Simulation summary

Nb2CAl (R-3m), P substituting for C, 1 in 7 / r2SCAN / density of states N(E) averaged over approximately E_F ± 0.4 eV: 0.584 states/eV per atom
TaMo intermetallic (Cmmm), (100) face, d_slab = 9.6 Å / PBEsol / average distance from each atom to its closest neighbor: 2.671 Å / vertical distance between the film's topmost and bottommost nuclei: 7.875 Å / shortest nearest-neighbor distance: 2.616 Å
potassium cadmium antimonide KCdSb (P4/nmm), (100) face, d_slab = 4.8 Å / RPBE / theoretical energy band gap: 0.78 eV
ordered InTe0.5Se0.5 (Cm) / PBE+D3(BJ) / a-axis lattice constant: 17.31 Å / b: 4.186 Å / c-axis length: 12.84 Å / calculated density: 5.590 g cm⁻³ / average distance from each atom to its closest neighbor: 2.726 Å / lattice parameter β (conventional cell): 123.3 deg
magnesium gold titanium germanide MgAu2TiGe2 (R3m) / RPBE / theoretical minimum direct energy gap: 0.531 eV
zirconium telluride ZrTe2 (P-3m1), atomically thin sheet, 3 monolayers / PBE+D3(BJ) / average distance from each atom to its closest neighbor: 2.884 Å / z_max − z_min of the atomic positions: 16.81 Å / average interlayer spacing: 6.571 Å
rutile SnO2 (P4_2/mnm), V_Sn^{0} defect, supercell size: 24 atoms / PBEsol (remark: doubtful: the moment doesn't fit the electron count, so bands are partly filled on this k-mesh) / total spin magnetic moment of the cell: 2.68 Bohr magnetons / maximum atom-resolved spin moment: 0.386 Bohr magnetons
potassium thallium chloride KTlCl2 (P4/mmm) / PBE / calculated density: 3.878 g cm⁻³ / average distance from each atom to its closest neighbor: 3.223 Å / average distance d_avg from K to the 6 nearest atoms: 3.228 Å / average distance d_avg from Tl to the 6 nearest atoms: 3.228 Å
AlBNP (Cm), (010) surface, 7.7 Å film / PBE / theoretical minimum direct energy gap: 0.538 eV
ZrHfGe2O8 (C2), F_i^{0} defect, supercell size: 24 atoms / HSE06@PBE / theoretical largest gap near E_F: 4.455 eV / theoretical E_gap (HOMO-LUMO): 1.106 eV / total spin magnetic moment of the cell: 1 Bohr magnetons / maximum atom-resolved spin moment: 0.194 Bohr magnetons
hafnium oxide HfO2, (001) slab, around 8 angstroms thick, outermost oxygen swapped out for selenium / HSE06 / theoretical energy band gap: 1.77 eV
WMoSi4 (C2/m) / PBE / a-axis lattice constant: 8.505 Å / b: 3.224 Å / c-axis length: 6.447 Å / calculated density: 7.962 g cm⁻³ / average distance from each atom to its closest neighbor: 2.609 Å / lattice parameter β (conventional cell): 112.3 deg